First-principles data

rev-vdW-DF2//r²SCAN+rVV10 gives the reaction O-H* + Ru(C6H6)(chd) → O-Ru(C6H6)(chd·H)* (Ru(C6H6)(chd) = (benzene)(1,3-cyclohexadiene)ruthenium) at a full inhibitor layer of acetic acid (bound by AcOH + OH* → C2H3O2* + H2O; 3.4 per nm²), less one molecule per cell, on amorphous SiO$_{2}$ film surface with an areal OH density of 4.1/nm² (simulation cell cross-section 1.45 nm²) (remark: not checked against measurements; a spectator ligand has slipped on or left its metal; an unconfirmed saddle; one patch of a glass that a learned potential made; the slab has a lower form) a transition-state energy (relative to the separated reactants) of 0.97 eV, an activation barrier (from the adsorbed state) of 1.64 eV and a shift of the transition-state energy by the inhibitor (inhibited less uninhibited surface, each at its best site) of 1.20 eV.